## gallium nitride, Pb(Ga) defect, charge 0, spin 1/2, about C3v symmetry, nucleus: Ga with 4 N at 1.92 to 1.96 Å, 3.96 Å from the atom with the most spin, mean of 6 alike
DD-PBE0 on HSE06 geometries results
remark: the isotropic part lacks core polarization
isotropic ⁶⁹Ga hyperfine coupling a: -16.3 MHz
axial ⁶⁹Ga hyperfine coupling b (A∥ = a + 2b): 0.43 MHz

## β-Ga2O3 (C2/m), Li on Ga's site next to interstitial H, charge 0, spin 1/2, on the Ga site with 4 O at a mean 1.84 Å, about C1 symmetry, nucleus: Ga with 4 O at 1.82 to 1.86 Å, 3.3 Å from the atom with the most spin
r2SCAN on HSE06 geometries results
remark: the isotropic part lacks core polarization; in a test radical the isotropic part was over 25% off the all-electron value
isotropic ⁶⁹Ga hyperfine coupling a: -22.1 MHz
axial ⁶⁹Ga hyperfine coupling b (A∥ = a + 2b): 0.62 MHz

## gallium phosphide, Si(P) defect, charge 0, spin 1/2, about Cs symmetry, nucleus: Ga with 1 Si at 2.36 Å and 3 P at 2.36 to 2.38 Å, 2.36 Å from the atom with the most spin
r2SCAN on HSE06 geometries results
remark: probably depends on the cell's size; sensitive to the k-mesh; rough, as it's sensitive to the k-mesh; the isotropic part lacks core polarization; in a test radical the isotropic part was over 25% off the all-electron value
isotropic ⁶⁹Ga hyperfine coupling a: -27.2 MHz
axial ⁶⁹Ga hyperfine coupling b (A∥ = a + 2b): -0.96 MHz

## gallium arsenide, (H(i)–Ga(As)) defect complex, charge 0, spin 1/2, about Cs symmetry, nucleus: Ga with 3 As at 2.43 to 2.45 Å, 1 Ga at 2.57 Å and 1 H at 2.74 Å, 2.57 Å from the atom with the most spin
DD-PBE0 on HSE06 geometries results
remark: the isotropic part lacks core polarization
isotropic ⁶⁹Ga hyperfine coupling a: 278 MHz
axial ⁶⁹Ga hyperfine coupling b (A∥ = a + 2b): 58.9 MHz